Bi6As10O23 (P1) / r²SCAN+rVV10 / bulk modulus B 30 GPa
monoclinic barium iridium oxide (Ba₃IrO₆) (P2₁/c) / r2SCAN meta-GGA / average surface energy of the equilibrium crystal shape 0.84 J m-2 / flatness of the minimum-surface-energy crystal shape 1.01 / elongation of the Wulff shape 1.06 / equilibrium crystal shape (ECS) sphericity Ψ 0.95 / 5 nm particle formation energy -2.115 eV atom⁻¹
orthorhombic lutetium indium oxide (LuIn₃O₆) (I2₁2₁2₁), start: r²SCAN / G0W0 from r²SCAN / smallest vertical quasi-particle gap at the G₀W₀ level with an r²SCAN reference 3.56 eV / difference between the direct and fundamental band gaps (G0W0 from r2SCAN) 0.11 eV
tetragonal ordered Sr₀.₂₅Ca₀.₇₅Lu₂O₄ (P4̄m2) / r²SCAN+U, at the ground state's structure / estimated EC − E_5d(Ce³⁺) 0.04 eV